1. 4H-CSi, silicon monovacancy paired with a titanium-on-silicon substitution, in its lowest form at each charge: DD-r2SCAN (remark: not checked against measurements) lowest principal value of the force dipole tensor at defect charge q = -2, Fermi level at the top of the valence band (positive when it dilates the crystal) 7.7 eV, intermediate principal value of the elastic dipole tensor (positive = expansive) for charge state -2, Fermi level at the VBM 12.6 eV, largest principal elastic dipole component, q = -2, Fermi level referenced to and set at the VBM (positive sign for lattice dilation) 15.3 eV
2. H diffusion along the coincidence interface of Ru(0001) with β-Si3N4(0001), matched at 25:3 surface cells, rotated by 30°, Si3N4 strained by 2.6% and 2.6%: DFT (r2SCAN) (remark: this method missed its lab check; an idealized interface) E_segr vs the solute in its ground-state site in bulk Ru (<0 = bound) -0.71 eV
3. gas-phase dissociative electron attachment e⁻ + Co(CO)2(NO)(PMe3) → Co(CO)(NO)(PMe3)⁻ + CO: B2GP-PLYP-D3(BJ)//ωB97X-D3(BJ) (remark: not checked against measurements) 0 K thermochemical threshold energy 1.03 eV
4. inward N transport at the spin-polarized, ferromagnetic Ni(111) surface, 2.1 N atoms/nm², from its most stable site up to 2.15 Å deep to that 2.15 to 4.3 Å deep: BEEF-vdW + harmonic transition-state theory on rescaled rev-vdW-DF2 geometries and vibrations (remark: the same calculation in rev-vdW-DF2 missed its lab check) log₁₀(k/s⁻¹) at 200 °C -7.0, log₁₀(k/s⁻¹) at 300 °C -3.5, log₁₀(k/s⁻¹) at 400 °C -1.1
5. O vacancy with added F near the amorphous La2O3/amorphous SiO2 interface, 6.1 Å into the amorphous La2O3 from interface 1: hybrid DFT (HSE06) (remark: one site in one model; this method missed its lab check) isotropic hyperfine coupling constant A_iso of the 17O nucleus with the most spin density, charge state +2 -76.1 MHz
6. AsGa, tungsten interstitial defect, net spin 2 μB at charge +2 and 1 μB at charge +1: HSE06 + one-dimensional multiphonon theory (remark: from an extrapolated curve; such values missed their lab check badly, and real capture can be far faster) σp (direct multiphonon, 300 K, q = +1) 8.3e-18 cm², σp (direct multiphonon, 150 K, q = +1) 3.2e-19 cm², σp (direct multiphonon, 450 K, q = +1) 3.7e-17 cm², direct multiphonon hole capture coefficient at 300 K for the defect in charge state +1 1.3e-10 cm³/s, Ea of the hole-capture cross-section σp(T) around 300 K (initial charge state q = +1) 0.11 eV
7. monoclinic HfO2 [P21/c], oxygen monovacancy paired with an yttrium-on-hafnium substitution, on the O site with 3 Hf neighbours at a mean 2.08 Å, net spin 0 μB at charge -1 and 1 μB at charge -2: hybrid DFT (HSE06) (remark: the pair isn't bound at some charges; such values missed their lab check) E(q = -1, Req of q = -2) − E(q = -1, Req of q = -1) 0.82 eV, Huang-Rhys parameter for charge state -1, from the relaxed geometry of charge state -2 20, ħω_eff, charge state q = -1, along the -1/-2 configuration coordinate 32 meV, ħω_eff, charge state q = -2, along the -1/-2 configuration coordinate 31 meV
8. excess hydrogen atom in a-W64B20N16, in one cell, at the highest saddle of the easiest endless path, with nearby atoms W 1.86, B 1.93, W 1.94, W 2.22, W 2.35 Å away: DFT (r2SCAN) (remark: a learned potential made the glass) imaginary vibrational frequency of H in the fixed host, lowest of three modes 719 cm⁻¹, second-highest of the three vibrational frequencies of H in the frozen host 858 cm⁻¹, hydrogen vibrational wavenumber in the fixed host (highest of three modes) 1328 cm⁻¹
9. HCOOH(ads) → COOH(ads) + H(ads) on Ru(10-15) with 1.2 nm⁻² of preadsorbed 2,4-dimethylpentadienyl, 1.69 nm² cell, dmpd: 2,4-dimethylpentadienyl: RPBE//rev-vdW-DF2 (remark: any barrier to entering the layer is left out) ETS relative to the gas-phase reactant -0.19 eV
10. P on Si's site with added H near the interface of pseudomorphic Si0.5Ge0.5 on Si(001), 3.4 Å into the Si from interface 1: HISS (remark: one site in one model; the passivant doesn't stay bonded at the defect; its depth differs with its charge; the same calculation in HSE06 missed its lab check) energy of the +2/0 transition level relative to the valence-band edge of Si0.5Ge0.5 0.01 eV
11. H:Si0.5Ge0.5(100)-(2×1) with both atoms of every dimer singly H-terminated, Cl atom (in Cl3Ti; bonded to Ti; one of 3 alike) of the adsorbed product of the step Si-H* + TiCl4 → Si-TiCl3* + HCl, coverage 0.82 per nm²: HSE06 ΔSCF on r2SCAN+rVV10 geometries (remark: not checked against measurements; one random arrangement of the alloy; the product may have lower forms; less sure, as electrons probably drifted into a level that the hole pulls down) Cl 2p3/2 binding energy minus that of Cl bonded to Ti in gaseous TiCl4 -2.17 eV
12. SiH3N(CH3)2 on Si-terminated NiSi2(111) with a preadsorbed N(CH3)2 density of 3.5 × 10¹⁴ cm⁻², 1.15 nm² cell: r2SCAN+rVV10//rev-vdW-DF2 (remark: the same calculation in rev-vdW-DF2 missed its lab check on clean surfaces; it binds differently on the clean surface) adsorption energy penalty vs. the clean surface (positive = weaker binding) 0.57 eV
13. diamond cubic Si [Fd-3m], Ni on Si's site, charge -1, 1 unpaired electron, no free-carrier scattering, 1e20 defects/cm³: HSE06 (partly with r2SCAN force constants) + T-matrix and Boltzmann transport (remark: the same calculation in r2SCAN missed its lab check on dopants that give free carriers; leaves out scattering by the defect's spin or reorientation; rough, as its electronic state depends on the k-points) phononic thermal conductivity kph at 200 K 41.5 W m⁻¹ K⁻¹, phononic thermal conductivity kph at 400 K 31.0 W m⁻¹ K⁻¹, phononic thermal conductivity kph at 600 K 24.9 W m⁻¹ K⁻¹
14. low quartz (O2Si), oxygen monovacancy paired with a carbon-on-silicon substitution, net spin 1 μB at charge +1 and 0 μB at charge 0, in a metastable form at charge 0: hybrid DFT (HSE06) (remark: one charge is never the lowest (negative U); other motions may carry the capture; one vibration describes it poorly; such barriers missed their lab check, and real ones can be far lower) Marcus electron-capture barrier, q = +1 0.14 eV
15. amorphous In-Ga-Zn-O (In:Ga:Zn = 1:3:6), Zn atom (bonded to 4 O; to 5 O without the defect; 3.43 Å from the defect) at an O vacancy (charge +2; the missing O was bonded to 1 Ga and 3 Zn; nearest metals Zn at 2.2 Å, Ga at 2.3 Å, Zn at 2.5 Å, Zn at 2.6 Å and Ga at 3.1 Å): LAK on r2SCAN geometries (remark: such values missed their lab check; a learned potential made the glass; includes a lasting rearrangement of the glass) ⁶⁷Zn NQCC (C_Q) 21.6 MHz
16. CH3CH2OH* dissociation to CH3CH2O* + H* on PF3/Ir(111) with 2.9 PF3 species/nm², 1.03 nm² cell: optB88-vdW//rev-vdW-DF2 (remark: the same calculation in rev-vdW-DF2 missed its lab check on clean surfaces' barriers) forward barrier Ea,fwd, referenced to the adsorbed reactant 0.73 eV, reverse activation energy relative to the separately adsorbed products 0.55 eV, ΔEa,app (covered − clean), with gas-phase reference states -0.13 eV
17. HCHO* → CH2* + O* over the clean Al-terminated D023-ZrAl3(110) surface: optB88-vdW//rev-vdW-DF2 (remark: not checked against measurements) reaction energy for separately adsorbed reactants and products -2.07 eV
18. MgO [Fm-3m], Ga on Mg's site next to Li on Mg's site, charge +1, spin 1/2, about Cs symmetry, nucleus: O with 5 Mg at 2.14 to 2.22 Å and 1 Li at 2.31 Å, with the most spin: hybrid DFT (HSE06) (remark: HSE06, which gave the structure, may spread the hole too far) isotropic ¹⁷O HFCC -38.0 MHz, anisotropic ¹⁷O hyperfine coupling constant b (A∥ = a + 2b) -103 MHz, ¹⁷O quadrupole coupling constant -13.4 MHz, asymmetry parameter η 0.00, spin density integrated over the atom's Voronoi cell 0.679 electrons, integrated s spin density inside the atomic PAW sphere 0.010 electrons
19. self-standing CeO2(111) film of 5 cationic layers derived from the bulk Fm-3m fluorite structure, at +2% biaxial strain, bare: r2SCAN+rVV10 (remark: not checked against measurements) mean cation q_Bader (cation layer 1 from the surface, two-face average) 2.37 e, mean cation q_Bader (cation layer 2 from the surface, two-face average) 2.39 e, mean cation q_Bader (cation layer 3 from the surface, two-face average) 2.39 e
20. an N dangling bond (backed by two Si and one Ga) with added H near the interface of Si3N4 on the polar faces of Al0.25Ga0.75N, 1.4 Å into the amorphous Si3N4 from interface 1, the metal face, (0001), of Al0.25Ga0.75N against Si3N4: hybrid DFT (HSE06) (remark: one site in one model; the defect moves or rebonds away from this site) net spin polarization N↑ − N↓ in charge state +1 1 μ_B, max. Hirshfeld spin per atom (N, q = +1) 0.62 μ_B
21. SiO2 on Si0.5Ge0.5(001) pseudomorphic to Si, Si dangling bond (backed by two Si and one Ge, a model of the Pb1 centre) near the interface, 1.0 Å into the Si0.5Ge0.5 from interface 1, total charge 0, reaction: Si• + H2O → Si-OH + H: r2SCAN+rVV10 (remark: one path at one site in one model; the released atom ends up bonded, not free; an end point may not be fully relaxed; not checked against measurements) formation energy of the initial state from the neutral dangling bond and gas-phase H2O -0.52 eV, energy of the transition state with respect to the neutral dangling bond plus free H2O 1.22 eV
22. near-interface N_O plus H in an a-Al2O3/a-InGaZnO4 stack, 2.7 Å into the amorphous Al2O3 from interface 1: DFT (r2SCAN) (remark: one site in one model; a metastable level in HSE06; the glass itself may hold the carrier; the passivant doesn't stay bonded at the defect; includes a wider rearrangement of the stack; an unsure charge correction; its depth differs with its charge; the same calculation in HSE06 missed its lab check) thermodynamic transition level ε(+4/+3) relative to the valence band maximum of amorphous InGaZnO4 1.03 eV
23. InP, oxygen-on-phosphorus substitution paired with a magnesium-on-indium substitution, charge 0, C3v symmetry, local vibrational mode: the 4th highest of 4, 2-fold degenerate, in a phonon gap: DFT (r2SCAN) (remark: its lab check passed, but had no case like this) change in harmonic vibrational frequency upon ¹⁸O labeling of the ¹⁶O atom of the defect -1.5 cm⁻¹, harmonic isotopic frequency shift on replacing ²⁴Mg with ²⁶Mg at the defect's Mg site -3.1 cm⁻¹
24. reaction Ni(CH2CHCH2)(Cp)* → Ni(CH2CHCH)(Cp)* + H* on Ni/Si-terminated NiSi(111) precovered with 4.3 I per nm², 1.16 nm² cell: r2SCAN+rVV10//rev-vdW-DF2 (remark: the same calculation in rev-vdW-DF2 missed its lab check on clean surfaces' barriers; the layer rearranges into a higher form than its reference, and a lower one may exist; any barrier to entering the layer is left out) ETS relative to the gas-phase reactant 0.12 eV
25. reaction CH3OH* → CH3* + OH* on Mo(110) precovered with 1.1 PhMe per nm², 1.75 nm² cell: optB88-vdW//rev-vdW-DF2 (remark: the same calculation in rev-vdW-DF2 missed its lab check on clean surfaces' barriers; any barrier to entering the layer is left out) ETS relative to the gas-phase reactant 0.10 eV
26. wurtzite GaN [P63mc], Ca on Ga's site next to interstitial F, charge -1, spin 1/2, about C1 symmetry, nucleus: Ga with 4 N at 1.93 to 1.95 Å, 4.5 Å from the atom with the most spin: r2SCAN on HSE06 geometries ⁶⁹Ga quadrupole coupling constant -5.46 MHz, spin density integrated over the atom's Voronoi cell 0.009 electrons
27. InAlP2:Be (P-4m2, [Be] = 3.4×10²⁰ cm⁻³, 3.12% of Al sites), ordered alloy, periodic array of neutral dopants, at the undoped r2SCAN lattice, no spin-orbit coupling: TASK on r2SCAN geometries (remark: the same calculation in HSE06 missed its lab check) optical effective mass of the undoped host at the same hole concentration in the rigid-band approximation 0.580 mₑ, unscreened plasma frequency ħω_p (rigid-band model of the undoped host, same hole density) 0.899 eV
28. α-Al2O3, magnesium-on-aluminum substitution paired with a carbon-on-aluminum substitution, in its lowest form at each charge: DD-r2SCAN (remark: not checked against measurements) relaxation volume ΔV_rel of the -1 charge state, Fermi energy at the valence band edge 3.6 Å3, relaxation volume of the defect with charge -1, electron chemical potential at the CBM -4.5 Å3
29. amorphous Ta2O5 with 4.7 OH per nm², Ta atom (in C8H19N2Ta; bonded to 2 N, and to 2 O of the surface) of the adsorbed product of the step O-H* + O-Ta(NtBu)(NEt2)2* → (O)2Ta(NtBu)(NEt2)* + HNEt2 (earlier: Ta(NtBu)(NEt2)3 binds at O-H and loses NEt2 as HNEt2), coverage 0.79 per nm²: PBEsol ΔSCF on r2SCAN+rVV10 geometries (remark: its lab check passed, but had no case like this; one small patch, and a learned potential made the glass; the surface is metastable, as it has a lower form; the product may have lower forms; less sure for a transition metal in a compound) Ta 4f7/2 relative binding energy (substrate line set to zero) -1.92 eV
30. non-crystalline Ga-Zn oxide of metal composition Ga:Zn = 5:1, O atom (neighbours Ga at 1.83 Å (which has 4 O), Ga at 1.85 Å (4 O), Zn at 2.04 Å (4 O)), defect-free, quenched sample 2, 1 eV broadening, energy scale calibrated to ZnO's measured peak: r2SCAN with a full core hole (remark: not checked against measurements; a learned potential made the glass) cross section at the 1st of 2 maxima in the O K-edge NEXAFS spectrum 1.12 Mb, oxygen K-edge photoabsorption cross section at peak 2 of 2 0.49 Mb
31. cubic O3Y2 [Ia-3], antimony-on-yttrium substitution, on the Y site with 6 O neighbours at a mean 2.28 Å, net spin 1 μB at charge -1 and 0 μB at charge -2: HISS (remark: one charge is never the lowest (negative U); this method missed its lab check) ε(-/2-) − Ev 4.82 eV, Ec − ε(-/2-) 1.60 eV
32. amorphous In-Ga-Zn-O (In:Ga:Zn = 2:1:2), O atom (bonded to 3 In and 1 Ga; 3.51 Å from the defect) at an O vacancy holding one H (charge +1; as H on metal; the missing O was bonded to 1 In, 1 Ga and 1 Zn; nearest metals Ga at 1.7 Å, In at 2.3 Å, Zn at 2.4 Å, In at 3.3 Å and Zn at 3.3 Å): DFT (r2SCAN) (remark: such values missed their lab check; a learned potential made the glass) oxygen-17 quadrupolar coupling C_Q 2.66 MHz, electric field gradient asymmetry parameter 0.67